First-principles data

| crystal | symmetry | system | method | remark | result |
|---|---|---|---|---|---|
| InGaZnO₄ in the amorphous state | - | O atom (of those within 4 Å) whose 1s level changes most at an O vacancy (charge +2) | LAK with a full core hole on r2SCAN geometries | such values missed their lab check; a learned potential made the glass; some sites include a lasting rearrangement of the glass | normalized first moment of the O K-edge absorption spectrum over 528–548 eV (1 eV broadening, calibrated to the measured ZnO peak, 9-site average for O bound to 1 In, 1 Ga and 2 Zn) 538.34 eV; mean O K-edge absorption centroid energy of the 3 O atoms bonded to 1 In and 2 Zn (window 528–548 eV, broadening 1 eV, energy scale calibrated to the measured peak of ZnO) 538.43 eV; E_onset(defect) − E_onset(defect-free) for the O K edge of the same atom, averaged over 64 sites -0.07 eV; displacement of the oxygen K-edge absorption threshold energy from the same atom's defect-free value, minimum over 64 sites -0.96 eV; shift of the O K-edge absorption threshold with respect to the same atom in the absence of the defect, maximum across 64 sites 1.01 eV; 1σ scatter of the energy shift of the O K-edge XAS onset over 64 sites 0.34 eV |
| gaseous SiCl3F | - | partial pressure 10 Pa in 100 Pa of N₂ | unimolecular rate theory on CCSD(T)//PBE0-D3(BJ) | the same calculation in ωB97M-V missed its lab check on main-group rates | common logarithm of the upper bound to the total one-step unimolecular thermal decomposition rate in s⁻¹ at 100 °C -47.7; common logarithm of the upper bound to the total one-step unimolecular thermal decomposition rate in s⁻¹ at 200 °C -34.3; common logarithm of the upper bound to the total one-step unimolecular thermal decomposition rate in s⁻¹ at 300 °C -25.7; common logarithm of the upper bound to the total one-step unimolecular thermal decomposition rate in s⁻¹ at 400 °C -19.7 |
| S in fcc Cu: grain-boundary diffusion, Σ9 (221)[11̄0] symmetric tilt | - | - | PBEsol | the same calculation in r2SCAN missed its lab check | E_m of the substitutional S–Cu vacancy pair along [11̄0] 0.31 eV; E_m of the substitutional S–Cu vacancy pair along [114̄] 0.72 eV; migration activation energy E_m of interstitial(cy) S parallel to [11̄0] 0.50 eV; migration activation energy E_m of interstitial(cy) S parallel to [114̄] 1.02 eV |
| SiH3Me adsorbed on hydroxylated α-Al2O3(0001), with 15.3 bridging OH per nm² | - | molecularly adsorbed at 0.73 per nm² | rev-vdW-DF2//r2SCAN+rVV10 | not checked against measurements | E_slab+ads − E_slab − E_ads,free -0.34 eV |
| Al-doped m-ZrO₂ (P21/c), 18.8 cat% Al, with 4.69% compensating O vacancies | - | zero external stress, random alloy modelled by one Zr₂₆Al₆O₆₁ SQS | LDA | not checked against measurements; the polar phase is strongly distorted | relative energy with respect to the ferroelectric Pca2_1 phase -63.8 meV per formula unit |
| Si₀.₅Ge₀.₅(100) with coadsorbed OH (on every dimer Si) and H (on every dimer Ge) in an alternating-side pattern along the row | - | etch step (*Ge)(*GeH)(*Si)Si(OH) + H2O(g) + H2O(g) → (*Ge)(*GeH)Si(OH)2 + *SiH + H2O(g) (H2O breaking the Si-Si back bond, with a second H2O as the proton's relay), Si site, nearest neighbors before the step: O 1.66 Å, Si 2.36 Å, Ge 2.40 Å, Ge 2.47 Å, bond broken: 2.36 Å, cell area: 1.22 nm² | HSE06-D3(BJ)//r2SCAN+rVV10 | its k-points omit Γ, so the gap may be too wide; one random arrangement of the alloy | theoretical thin-slab energy gap before the reaction step, taking surface states into account 1.89 eV; E_HOMO − E_vac of the slab before reaction -4.99 eV; E_LUMO − E_vac of the slab before reaction -3.10 eV; theoretical thin-slab energy gap at the reaction saddle point, taking surface states into account 1.77 eV; theoretical thin-slab band gap including surface states after the reaction step and removal of any gaseous product 2.07 eV; vacuum-aligned highest occupied level of the product slab, free of gaseous products -4.83 eV |
| CH₃NC(CH₃)NCH(a) → CH₃NC(CH₃)NC(a) + H(a) on the Rh(111) facet | - | - | rev-vdW-DF2 | not checked against measurements | reaction energy for separately adsorbed reactants and products -0.21 eV |
| the aqueous cleavage of the Si-Si bond of SiHF-Si on an edge of a ten-atom cage cut from silicon and capped with H, as on a (100) face (a cluster model of silicon) by F⁻ | - | 3 further explicit waters, etchant at 1 mol/L, associative path | PBE0-D3(BJ)/SMD//B3LYP-D4 | this method missed its lab check; B3LYP-D4 and ωB97M-V disagree, so the saddle may be misplaced | Gibbs free energy barrier at 25 °C (largest rise from the reactants or any preceding minimum) 61.1 kJ mol⁻¹; log10 of the pseudo-first-order Eyring rate constant per bond in s⁻¹ at 25 °C and 1 mol/L etchant 2.1 |
| zinc-blende BP | F4̄3m, #216 | Cr interstitial | HSE06 | a lower state may be missing; this method missed its lab check on levels | PL band width W(300 K) for electron capture by the +1 state 0.20 eV |
| TiN | Fm3̄m, #225 | Pd diffusing by the vacancy mechanism, occupying the N lattice site, associated with a missing N atom | optB86b-vdW on r2SCAN geometries | not checked against measurements | solute–vacancy binding energy (positive = attractive) 0.04 eV |
| RbAu₄In₆ | P6̄m2, #187 | relaxed using the r2SCAN functional | HSE06 + Boltzmann transport with a constant mean free path | the same calculation in r2SCAN missed its lab check | weak-field ordinary Hall coefficient at 295 K with the magnetic field along the a axis 1.75 ×10⁻¹⁰ m³/C; low-field ordinary Hall coefficient R_H at 295 K for B ∥ c 8.30 ×10⁻¹⁰ m³/C; ordinary ⟨R_H⟩ (295 K, B → 0, orientation average) 3.93 ×10⁻¹⁰ m³/C |
| surface reaction Al(CH₃CH(CH₂)CH₃)Cl(ads) → AlCl(ads) + CH₃CH(CH₂)CH₃(ads) on Al₃Sc(111) with Al/Sc termination | - | - | RPBE//rev-vdW-DF2 | this method puts whole depositions too far uphill | reaction energy for separately adsorbed reactants and products 0.41 eV |
| electron-impact fragmentation of CF₃CF₂CH₃ gas into the anion C₂F₅⁻ and the cation CH₃⁺ | - | parent molecule: 1,1,1,2,2-pentafluoropropane | PBE0-D3(BJ)//ωB97X-D3(BJ) | not checked against measurements | thermochemical reaction threshold ΔE(0 K) 12.43 eV |
| Nb | Im3̄m, #229 | - | PBEsol + non-self-consistent spin-orbit coupling on rescaled r2SCAN geometries | not checked against measurements | area-normalized bulk ballistic conductance G_bal/A along [110] at 300 K 1.91 ×10¹⁵ S/m² |
| a-Ga-Zn-O (cation ratio Ga:Zn = 1:5) | - | O atom (bonded to 1 Ga and 3 Zn at 1.83 to 2.18 Å), quenched sample no. 1, free of defects | r2SCAN | such values missed their lab check; a learned potential made the glass | nuclear quadrupole coupling constant C_Q of ¹⁷O -2.95 MHz; asymmetry η_Q of the quadrupole coupling tensor 0.34 |
| HfO₂ on In₃GaZn₂O₈ (both amorphous) | - | In atom (bonded to 5 O at 2.05 to 2.20 Å; 5.2 Å into the amorphous In3GaZn2O8 from the interface) in a stack | HSE06 | one small model of the interface | indium partial atomic charge (IAO scheme, ground state) 1.22 e |
| gas-phase dissociative electron attachment e⁻ + SeMe(SMe) → Se(SMe) + CH3⁻ | - | - | CCSD(T)//ωB97X-D3(BJ) | not checked against measurements | thermochemical reaction threshold ΔE(0 K) 2.24 eV |
| a-Si₃N₄ slab terminated by NH₂ (4.3 nm⁻²) and NH (4.3 nm⁻²) | - | reaction C4H7O2* + H2 → nPrCOOH + H* at a full inhibitor layer of butanoic acid (bound by nPrCOOH + NH2* → C4H7O2* + NH3; 4.3 per nm²), lateral cell area 1.16 nm², under 10 Pa of gas | transition-state theory on optB88-vdW//r2SCAN+rVV10 | r2SCAN+rVV10 missed its lab check on layers' densities and losses; its edge-sharing tetrahedra may be unusually reactive; one patch of a glass that a learned potential made; the loss may only thin the layer; the slab has a lower form | log10 of net reaction events per site per second at 150 °C, disregarding competing reactions -20.2; log10 of net reaction events per site per second at 250 °C, disregarding competing reactions -15.9; log10 of net reaction events per site per second at 350 °C, disregarding competing reactions -13.0; log10 of net reaction events per site per second at 450 °C, disregarding competing reactions -10.9 |
| an O vacancy near the interface of amorphous SiO2 on amorphous InGaZnO4 (model 2) | - | 1.8 Å into the amorphous SiO2 from interface 1, total charge 0, reaction: Si-Si + NH3 → Si-NH2 + H-Si | HSE06 + transition-state theory with a kT/h prefactor | one path at one site in one model; may include a change elsewhere in the stack; more than one step, with one saddle converged; not checked against measurements | log10(k_f/s⁻¹) with zero-point energy correction at 125 °C 6.9; log10(k_f/s⁻¹) with zero-point energy correction at 400 °C 9.6; log10(k_rev/s⁻¹) with zero-point energy correction at 125 °C -20.9; log10(k_rev/s⁻¹) with zero-point energy correction at 400 °C -6.9 |
| neutral Cl atom interacting with a neutral V atom in vacuum | - | energies in the center-of-mass system, collision at zero impact parameter, lowest state found | scalar-relativistic Hartree-Fock | not checked against measurements | r_min at 1 eV 1.739 angstrom; r_min at 3 eV 1.661 angstrom; r_min at 10 eV 1.485 angstrom; r_min at 30 eV 1.237 angstrom; r_min at 100 eV 0.934 angstrom; r_min at 300 eV 0.707 angstrom |
| dissociation of adsorbed MoO₂Br₂ into adsorbed MoOBr₂ and O on H-precovered Mo(110) (10.7 H atoms per nm²) | - | surface cell area 1.12 nm² | RPBE//rev-vdW-DF2 | it may split as it lands; the layer rearranges into a higher form than its reference, and a lower one may exist | barrier height from the adsorbed reactant to the transition state 0.49 eV |
| gas-phase dissociative ionization e⁻ + RhCp(C2Me2)(CO) → RhCp(C2Me2) + CO⁺ + 2 e⁻ | - | C2Me2: 2-butyne | B2GP-PLYP-D3(BJ)//ωB97X-D3(BJ) | not checked against measurements | thermochemical reaction threshold ΔE(0 K) 15.40 eV |
| an O vacancy near the interface of amorphous Al2O3 on amorphous In3GaZn2O8 | - | 0.6 Å into the amorphous In3GaZn2O8 from interface 2, total charge +1, reaction: H in the O vacancy → the vacancy + H on a nearby anion | HSE06 | one path at one site in one model; the products have a lower arrangement; not checked against measurements | reverse barrier 0.74 eV; energy difference between final and initial states, E_f − E_i 0.83 eV |
| gas-phase dissociative electron attachment e⁻ + HfCl(OMe) → HfCl⁻ + OCH3 | - | - | r2SCAN-D4//ωB97X-D3(BJ) | not checked against measurements; the spin-orbit correction may lower a closed shell slightly too much | thermochemical reaction threshold ΔE(0 K) 4.68 eV |
| gas-phase dissociative ionization e⁻ + BCl3(NHMe2) → BCl2(NHMe2)⁺ + Cl + 2 e⁻ | - | - | CCSD(T)//ωB97X-D3(BJ) | not checked against measurements | thermochemical reaction threshold ΔE(0 K) 10.20 eV |
| slab model of the tetragonal ZrO₂ (112) surface (P42/nmc, free-standing, 8 cation layers) | - | orientation given for a 3.6 × 3.6 × 5.2 Å bulk cell, 1 × 2 nitrogen atoms replacing 1 × 3 oxygen atoms per 37 Å² cell on each face | PBEsol on r2SCAN+rVV10 geometries | not checked against measurements | energy of the uncleaved crystal above the bulk monoclinic phase (space group P21/c) 78.7 meV per cation |
| reaction H2* + Cl* → HCl* + H* on Al-terminated θ-CuAl2(001) precovered with 9.6 Cl per nm² | - | surface cell area 1.46 nm² | rev-vdW-DF2 | this method missed its lab check on clean surfaces' barriers; the surface itself rearranges; an adsorbed state may be short-lived; the layer has a lower arrangement that the search missed; the barrier may be too high, as the path starts above the reactants' lowest state; may include a further rebuilding of the surface | activation energy relative to the separately adsorbed reactants 1.44 eV |
| encounter complex for gas-phase conversion of WCl₅ and Zn(C₂H₅)₂ into W(C₂H₅)Cl₄ and Zn(C₂H₅)Cl by ligand exchange | - | doublet state | ωB97X-D3(BJ) | - | Zn–Cl distance (bond formed in the reaction) 2.94 angstrom; Mayer bond order for the zinc–chlorine bond established in the course of the reaction 0.08 |
| reaction Ta(N(CH3)2)5(g) + 4 [Al(CH3)2Cl]2(g) + 2 H2(g) → Al3Ta(s) + Al(CH3)3(g) + 4 Al(CH3)Cl2(g) + 5 CH3NCH2(g) + 9 CH4(g) | - | - | ωB97M-V with measured sublimation enthalpies and rev-vdW-DF2's formation energy of the solid | this method missed its lab check | 298 K reaction enthalpy 5.99 eV |
| monoclinic HfO₂ | P2₁/c, #14 | La substitutional on Hf next to the H interstitial, net spin moment: 1 μB for charge +1, 0 μB for charge 0, metastable defect configuration for charge 0 | HISS + one-dimensional multiphonon theory with HSE06 coupling | the host also self-traps holes; such values missed their lab check badly, and real capture can be far faster | σ_p (direct multiphonon, 300 K, q = 0) 2.9e-15 cm² |
| neutral Pt atom interacting with a neutral Hg atom in vacuum | - | classical trajectories on the repulsive branch of the lowest potential curve found, at the stated c.m. energy | scalar-relativistic LDA | not checked against measurements | momentum-transfer cross section at 100 eV 5.88 Å²; momentum-transfer cross section at 300 eV 3.94 Å²; momentum-transfer cross section at 1000 eV 2.33 Å²; momentum-transfer cross section at 3000 eV 1.36 Å² |
| In-Ga-Zn oxide (amorphous, 2:1:3 metal atomic ratio) | - | O atom (bonded to 2 In and 1 Zn; 3.54 Å from the defect) at an O vacancy (charge 0; the missing O was bonded to 1 In, 2 Ga and 1 Zn; nearest metals Ga at 1.5 Å, In at 1.9 Å, Zn at 2.0 Å, Ga at 2.4 Å and In at 3.2 Å) | r2SCAN | not checked against measurements; a learned potential made the glass; with the core hole its sign may differ | initial-state O 1s binding energy relative to the average for oxygen in the defect-free film -0.18 eV; ΔE_B(O 1s, initial state) with respect to the same site in the defect-free cell -0.02 eV |